First-principles data

formula & space group & method & result \\
\hline
K1 O7 P2 V1 & P2$_1$/c & r2SCAN+U & V local moment 1.53 μ_B \\
Cr1 Nb1 O6 V1 & P4$_2$nm & r2SCAN+U & Cr local moment 2.39 μ_B; Nb local moment 0.04 μ_B; V local moment 0.90 μ_B \\
Co2 Ni5 Pd2 & C2/m & DFT (r2SCAN) & Co local moment 2.03 μ_B; Pd local moment 0.25 μ_B \\
ScFe5Ga7 & Imm2 & DFT (r2SCAN) & Sc local moment -0.15 μ_B \\
Ca1 F8 Lu1 Na2 & I$\bar{4}$m2 & DFT (r2SCAN) & Lu local moment 0.15 μ_B; F local moment 0.11 μ_B \\
O1 Zn2 Zr3 & P4$_1$32 & DFT (r2SCAN) & Zr local moment 0.08 μ_B \\
Cl6 Cu1 U1 & C2/m & r2SCAN+rVV10 & Cu local moment -0.11 μ_B; U local moment 1.19 μ_B \\
Br6 Mg1 Rb1 V1 & C2 & r2SCAN+U+rVV10 & V local moment 1.85 μ_B \\